low-density amorphous InGaZnO<sub>4</sub> (5.53 g/cm³), O atom (neighbours Ga at 1.88 Å (which has 4 O), In at 2.04 Å (4 O), In at 2.07 Å (5 O); 2.35 Å from the defect) at an O vacancy (charge +2; the missing O was bonded to 2 In and 1 Ga; nearest metals In at 2.1 Å, In at 2.5 Å, Ga at 2.6 Å, Ga at 3.2 Å and Zn at 3.6 Å) by LAK ΔSCF on r2SCAN geometries (remark: not checked against measurements; a learned potential made the glass; includes a lasting rearrangement of the glass; without the cell's charged background, about 0.2 eV higher per unit of positive charge) => O 1s core-level binding energy shift relative to the O average in the defect-free film 0.60 eV
a-SiO<sub>2</sub> slab with 4.1 surface OH per nm², reaction O-[C4H12NSi]* + Ta(NMe2)5 → O-Ta(NMe2)4* + [C4H12NSi]NMe2 (Ta(NMe2)5 = pentakis(dimethylamido)tantalum) at a full inhibitor layer of bis(dimethylamino)dimethylsilane (bound by SiMe2(NMe2)2 + H* → SiC4H12N* + C2H7N; 2.1 per nm²), surface cell area 1.45 nm² by r2SCAN+rVV10 (remark: an unconfirmed saddle; one patch of a glass that a learned potential made; the slab has a lower form) => TS bond length of the reacting Si–N pair 2.60 Å, TS bond length of the reacting Ta–O pair 3.68 Å, TS bond length of the reacting Si–O pair 1.85 Å, TS bond length of the reacting Ta–N pair 2.23 Å